a-SiO₂ surface at a coverage of 4.1 OH/nm², gain peak (mostly the antisymmetric C-H stretch of CH3 bonded to O; the lower in wavenumber of 2 such) in the infrared difference spectrum (after less before, reacting groups only, field normal to the surface, 20 cm-1 line width) of the step O-H* + SiPh(OMe)3 → O-SiPh(OMe)2* + MeOH, 1.5 nm² per periodic cell / r2SCAN+rVV10 (remark: such values missed their lab check in r2SCAN+rVV10; one small patch, and a learned potential made the glass; the product may have lower forms) / ω_harm 3063 cm^-1
beta-trisilicon tetranitride (P6₃/m), silicon-on-nitrogen antisite defect next to magnesium substituting for silicon, charge -2, C1 but nearly Cs symmetry, local vibrational mode: the highest of 4 found about its light atoms, mostly of atoms other than the defect's Mg / PBEsol at r2SCAN's lattice (remark: further local modes may be missing) / harmonic vibrational wavenumber 1196 cm^-1
H-passivated Si(111) surface with one H bonded to each top-layer Si, band of the symmetric C-H stretch of CH3 bonded to C (3 modes per cell) at the reacting site after the step Si-H* + Hf(NEtMe)4 → Si-Hf(NEtMe)3* + HNEtMe, 1.2 nm² per periodic cell / rev-vdW-DF2 (remark: the product may have lower forms) / intensity-weighted ⟨ν̃_harm⟩ 2933 cm^-1
gaseous SiHFBr, name: bromofluorosilyl radical / ωB97X-D3(BJ) / harmonic normal-mode frequency no. 1 of 6 counted from the lowest 207 cm^-1 / harmonic normal-mode frequency no. 2 of 6 counted from the lowest 450 cm^-1 / harmonic normal-mode frequency no. 3 of 6 counted from the lowest 684 cm^-1 / harmonic normal-mode frequency no. 4 of 6 counted from the lowest 763 cm^-1 / harmonic normal-mode frequency no. 5 of 6 counted from the lowest 889 cm^-1 / harmonic normal-mode frequency no. 6 of 6 counted from the lowest 2198 cm^-1
OH-covered monoclinic HfO₂(1̄11) (2.3 terminal OH nm⁻², 2.3 bridging OH nm⁻²), band of the O-H stretch of weakly hydrogen-bonded OH bonded to two Hf (one mode per cell) at the reacting site after the step OH* + aniline → NHPh* + H2O, 1.3 nm² per periodic cell / PBEsol (remark: such values missed their lab check in r2SCAN+rVV10; the product may have lower forms) / ω_harm 3329 cm^-1
hydroxylated monoclinic ZrO2(-111), with 4.5 bridging OH per nm², band of the bend of OH bonded to two Zr (the lower in wavenumber of 2 such; 2 modes per cell) at the reacting site after the step O-H* + HfCl4 → O-HfCl3* + HCl, 1.3 nm² cell / rev-vdW-DF2 (remark: such values missed their lab check in r2SCAN+rVV10; the product may have lower forms) / intensity-weighted ⟨ν̃_harm⟩ 707 cm^-1
zincite (zinc monoxide), hydrogen at an interstitial site next to a missing oxygen atom, charge +1, C3v symmetry, local vibrational mode: the 2nd highest of 2 / PBEsol at r2SCAN's lattice (remark: the H fills the vacancy) / vibrational wavenumber in the harmonic approximation using a cell with 72 sites and a single k point 678 cm^-1
hydroxylated α-Al₂O₃(0001) surface with 15.3 bridging OH groups per nm², band of the symmetric C-H stretch of CH3 bonded to N (2 modes per cell) at the reacting site after the step O-H* + SiMe2(NMe2)2 → O-SiMe2(NMe2)* + HNMe2, 1.4 nm² per periodic cell / PBEsol (remark: such values missed their lab check in r2SCAN+rVV10; the product may have lower forms) / intensity-weighted ⟨ν̃_harm⟩ 2867 cm^-1